DFT results

LAK run on zinc-blende cadmium(II) telluride(1 1 0) slab, 9.4 Å film finished: VBM depth below vacuum = 5.54 eV; vs experiment: ionisation energy 5.78 eV ((110) face, photothreshold)
r2SCAN+D3(BJ) run on In2S3 (R-3m), sheet, 2 layers finished: VBM depth below vacuum = 7.09 eV
HSE06@PBE run on HfZrPtS6, Hf_Pt⁰ in a sheet, 36-atom cell finished: VBM depth below vacuum = 6.82 eV
PBE run on In2AlPAs2(0 1 0) slab (Cm), 4.1 Å film finished: VBM depth below vacuum = 5.33 eV
PBEsol run on NaSrAs(10-10) slab (P-62m), 20.2 Å film finished: VBM depth below vacuum = 2.79 eV
PBEsol run on w-boron nitride(10-10) slab, 8.8 Å film finished: VBM depth below vacuum = 6.40 eV
HSE06@PBE run on rutile-type silicon(IV) oxide(0 0 1) slab, 6.7 Å film finished: VBM depth below vacuum = 8.26 eV; vs experiment: SiO2 (amorphous): ionisation energy 9.4 eV
LDA run on InGa2As3(1 0 0) slab (Imm2), 8.1 Å film finished: VBM depth below vacuum = 5.12 eV
HSE06 run on aragonite-type strontium carbonate(0 1 0) slab, 10.3 Å film finished: VBM depth below vacuum = 7.28 eV
HSE06@PBE run on ZnI2O6 (P3), sheet, 2 layers (remark: doubtful) finished: VBM depth below vacuum = 6.03 eV
LDA run on WMoTe4 (Cm), sheet, 2 layers (remark: doubtful) finished: VBM depth below vacuum = 5.01 eV
HSE06@PBE run on SrMg2Bi2 (P-3m1), (11-20) surface, 9.7 Å film finished: VBM depth below vacuum = 4.34 eV
PBE run on PtPdSe2S2 (P21/c), (001) surface, 11.2 Å film finished: VBM depth below vacuum = 5.03 eV
PBEsol run on Li4AlTaO6(0 1 0) slab (Amm2), 10.3 Å film finished: VBM depth below vacuum = 5.12 eV
rSCAN run on CdPO3, sheet finished: VBM depth below vacuum = 8.08 eV
r²SCAN run on InGa2Sb3 (I-4m2), (100) surface, 6.6 Å film finished: VBM depth below vacuum = 4.73 eV
PBEsol run on Ga2Al3P4As(11-20) slab (R3m), 7.8 Å film finished: VBM depth below vacuum = 5.51 eV
HSE06@PBE run on W2MoS4Se2 (Cm), sheet, 1 layer finished: VBM depth below vacuum = 5.69 eV
PBE run on AlBN2(11-20) slab (P3m1), 5.7 Å film finished: VBM depth below vacuum = 5.08 eV
PBE run on MgZnO2 (R-3m), (11-20) surface, 9.1 Å film finished: VBM depth below vacuum = 4.87 eV
r²SCAN run on cubic diamond (carbon), (1 1 0) surface plane, 7.5 Å film, hydrogen-capped finished: VBM depth below vacuum = 3.20 eV
rev-vdW-DF2 run on InSb3Se3TeS2, sheet (remark: doubtful) finished: VBM depth below vacuum = 5.41 eV
optB86b-vdW run on GeSb2Se2Te2 (R3m), sheet, 1 layer (remark: doubtful) finished: VBM depth below vacuum = 5.23 eV
LDA run on GeSb2SeTe3, sheet (remark: doubtful) finished: VBM depth below vacuum = 4.56 eV